Simulation summary

rev-vdW-DF2//r2SCAN+rVV10 run on mono-F-terminated Si(100)-(2×1) (one F bonded to each dimer atom), etch step F2(g) → F (on a further Si) + F (on a further Si and a further Si), with the surface's Si-Si parted (the first reaction of F2 near the Si-Si dimer bond of (*Ge)2(*SiF)SiF; Ge in place of two of the site's Si neighbours), simulation cell with a 1.18 nm² cross-section parallel to the surface (remark: not checked against measurements) finished: energy of adsorption before the reaction step (negative if bound) = -0.17 eV, energy of the product relative to the separated reactants = -5.64 eV
HSE06-D3(BJ)//r2SCAN+rVV10 with a ωB97M-V cluster correction run on a-SiO2 with 4.1 surface OH sites per nm², etch step (*O)3SiF + FNO(g) → (*O)2SiF2 + *ONO (FNO breaking the Si-O back bond), Si site, starting coordination 1 F (1.58 Å) + 3 O (1.60, 1.61, 1.63 Å), rupture of the 1.60 Å bond, lateral cell area 1.45 nm² (remark: not checked against measurements; one patch of a glass that a learned potential made; one site of one small amorphous model; the reference surface relaxed to a lower form; the surface is metastable, as it has a lower form) finished: energy change on adsorption of the intact reactant (negative if bound) = -0.38 eV, energy change on forming the product from the separated reactants = 0.10 eV
HSE06-D3(BJ)//r2SCAN+rVV10 run on clean anatase TiO2(101) surface, etch step ClF3(g) → ClF2 (on 1 O) + F (on 1 Ti) (ClF3 breaking its Cl-F bond), computational cell spanning 1.16 nm² in the surface plane (remark: not checked against measurements) finished: energy change on adsorption of the intact reactant (negative if bound) = -0.78 eV, energy change on forming the product from the separated reactants = -1.26 eV
rev-vdW-DF2//r2SCAN+rVV10 run on β-Si3N4(0001) (NH2: 6.0 nm⁻², NH: 6.0 nm⁻²), etch step (*N)2(*NH)Si(CF3) + HCl(g) → (*N)2(*NH)SiCl + CHF3(g) (HCl replacing CF3), computational cell spanning 1.50 nm² in the surface plane (remark: not checked against measurements) finished: energy change on adsorption of the intact reactant (negative if bound) = -0.20 eV, E(separated products) − E(separated reactants) = -1.15 eV, ΔE (separated reactants → adsorbed products) = -1.48 eV, E_des of the gaseous product = 0.33 eV
RPBE//r2SCAN+rVV10 run on ZrF4(100) in the β phase, ligand transfer F* + AlH(CH3)2 → H* + AlF(CH3)2, which hands H to a top Zr atom (originally bonded to 6 F), simulation cell with a 1.54 nm² cross-section parallel to the surface (remark: not checked against measurements) finished: energy of adsorption before the reaction step (negative if bound) = -0.59 eV, E_rxn, isolated reactants to isolated products = 0.59 eV, ΔE_rxn (separated reactants → adsorbed products, before desorption) = -0.30 eV, energy to desorb the gaseous product = 0.88 eV
RPBE//r2SCAN+rVV10 run on clean MgO(100) surface, etch step *MgBr + HBr(g) → *MgBr-Br + H (on 1 O) (HBr splitting its H-Br bond; once the site has reacted with 1 HBr), computational cell spanning 1.41 nm² in the surface plane (remark: not checked against measurements) finished: energy change on adsorption of the intact reactant (negative if bound) = -0.28 eV
ωB97M-V//r2SCAN+rVV10 run on hydroxylated rutile SnO2(110) with 4.7 terminal OH and 4.7 bridging OH per nm², reaction O-H* + MoO2Cl2 → O-MoO2Cl* + HCl (first ligand exchange), cell cross-section 1.29 nm² parallel to the surface (remark: not checked against measurements; sensitive to the slab's thickness) finished: energy of adsorption before reaction, with negative values for bound states = -1.08 eV, energy of reaction between isolated reactants and isolated products = -0.32 eV, best-site reaction energy including product desorption, from separated reactants to separated products (best of the sites found) = -0.41 eV, ΔE_rxn from the separated reactants to the adsorbed products, prior to desorption = -0.44 eV, desorption energy of the volatile product = 0.12 eV
RPBE//r2SCAN+rVV10 run on clean AlN(10-10), reaction NH3(g) → NH2* + H* (dissociative adsorption; NH2 goes to the Al atom and H to the N atom) at two bonded surface atoms (bare Al and bare N), 1.23 nm² cell (remark: not checked against measurements) finished: energy of adsorption before reaction, with negative values for bound states = -1.37 eV, E(product) − E(separated reactants) = -1.94 eV
r2SCAN+rVV10 run on otherwise H-covered Si(001) with a (2×1) reconstruction, reaction SiH3Cl(g) → SiH2Cl* + H* (dissociative adsorption) at the two atoms of one dimer (bare Ge and bare Ge), cell cross-section 2.36 nm² parallel to the surface (remark: not checked against measurements) finished: energy of adsorption before reaction, with negative values for bound states = -0.38 eV, E(product) − E(separated reactants) = -1.88 eV
rev-vdW-DF2//r2SCAN+rVV10 run on H-covered Ge(111), reaction SiH3(g) + H* → SiH4(g) (abstraction by a radical) at a surface Ge atom, 1.25 nm² cell (remark: not checked against measurements; other bonds change too) finished: energy of adsorption before reaction, with negative values for bound states = -0.58 eV
rev-vdW-DF2//r2SCAN+rVV10 run on clean TiN(100), reaction HfCl4 → HfCl3* + Cl* (dissociative adsorption), cell cross-section 1.16 nm² parallel to the surface (remark: not checked against measurements) finished: energy of adsorption before reaction, with negative values for bound states = -3.20 eV
r2SCAN+rVV10 run on a-InGaZnO4 surface with an areal OH density of 6.9 × 10¹⁴ cm⁻², reaction O-H* + SnMe4 → O-SnMe3* + CH4 (first ligand exchange), calculated in a cell of 1.16 square nanometers (remark: not checked against measurements; one patch of a glass that a learned potential made) finished: energy change on reactant adsorption (adsorbed minus separated) = -0.73 eV, E(separated products) − E(separated reactants) = -1.40 eV, energy of the adsorbed products relative to the separated reactants, prior to desorption = -1.42 eV, energy of desorption of the volatile reaction product = 0.02 eV
ωB97M-V//r2SCAN+rVV10 run on stepped 4H-SiC(000-1) surface with bilayer steps, H-terminated except at the reaction site, reaction NH3(g) → NH2* + H* (dissociative adsorption) at two neighbouring atoms of a step's edge (bare Si and bare Si), cell cross-section 2.62 nm² parallel to the surface (remark: not checked against measurements; a structure isn't fully relaxed; its electronic state is in doubt) finished: energy of adsorption before reaction, with negative values for bound states = -1.55 eV, E(product) − E(separated reactants) = -4.00 eV
rev-vdW-DF2//r2SCAN+rVV10 run on clean GaAs(001)-β2(2×4), reaction Al(CH3)3(g) → Al(CH3)2* + CH3* (dissociative adsorption) at the two atoms of one dimer (bare As and bare As), top dimer, 2.55 nm² surface cell (remark: not checked against measurements) finished: energy of adsorption before reaction, with negative values for bound states = -0.87 eV, E(product) − E(separated reactants) = -1.03 eV
RPBE//r2SCAN+rVV10 run on (110) MgF2, ligand transfer F* + Hacac → acac* + HF, which hands acac to a top Mg atom (originally bonded to 5 F), simulation cell with a 1.58 nm² cross-section parallel to the surface (remark: not checked against measurements) finished: energy of adsorption before the reaction step (negative if bound) = -0.47 eV, ΔE_rxn (separated reactants → adsorbed products, before desorption) = 1.04 eV, energy of the separated products relative to the separated reactants, in the most stable surface configuration found = 0.40 eV
HSE06-D3(BJ)//r2SCAN+rVV10 run on hydroxylated α-Al2O3(0001) with 15.3 bridging OH/nm², reaction O-HfCl3* + H2O → O-HfCl2(OH)* + HCl (co-reactant's ligand exchange; following O-H* + HfCl4 → O-HfCl3* + HCl; the grafted Hf is bonded to one O and two OH of the surface), cell cross-section 1.37 nm² parallel to the surface (remark: not checked against measurements) finished: energy of adsorption before reaction, with negative values for bound states = -0.74 eV, energy of reaction between isolated reactants and isolated products = 0.48 eV, ΔE_rxn from the separated reactants to the adsorbed products, prior to desorption = -0.09 eV, desorption energy of the volatile product = 0.56 eV